Mg4CdO5 in R-3m was studied in hybrid DFT (HSE06), where its minimum direct CB1–CB2 splitting near the CBM (HSE06, up to 5 eV) equals 2.51 eV.
Within hybrid DFT (HSE06), CaGaB₃O₇ in #67 is found to have a minimum direct CB1–CB2 splitting near the CBM (HSE06, up to 5 eV) of 1.04 eV.
SrB₄O₇ in #31 was studied in hybrid DFT (HSE06), where its minimum direct CB1–CB2 splitting near the CBM (HSE06, up to 5 eV) equals 0.25 eV.
Within hybrid DFT (HSE06), Mg5Zn2O7 in R-3m is found to have a minimum direct CB1–CB2 splitting near the CBM (HSE06, up to 5 eV) of 1.61 eV.